Computed values

Task: estimate the PET-OMat-S (machine-learned potential) result for Sc3InN4 (Pm-3m) (at 3 GPa).
Answer: orientation-averaged phonon thermal conductivity at 300 K 16.88 W/(m K) and isotropic average of the lattice thermal conductivity tensor at 300 K in the absence of isotopic disorder 16.90 W/(m K)

Q: What does HSE06 hybrid DFT give for cubic Cs₂SrMnBr₆ (Fm3̄m) (remark: without LO-TO splitting)?
A: The ω_max(Γ) is 170 1/cm.